Computed values

We ran DD-PBE0 on HSE06 geometries on the (N_{i}–B_{Al}) defect complex in aluminum nitride (charge +1, spin 1, about Cs symmetry, nucleus: N with 1 N at 1.27 Å and 2 Al at 1.89 Å, part of the defect, 1.27 Å from the atom with the most spin) (remark: the ground state is unsure) and found that its isotropic ¹⁴N hyperfine coupling a is 8.71 MHz, its axial ¹⁴N hyperfine coupling b (A∥ = a + 2b) is 11.7 MHz, its quadrupole coupling eQVzz/h of ¹⁴N is -1.89 MHz and its net spin on the atom (in its Voronoi cell) is 0.743 electrons.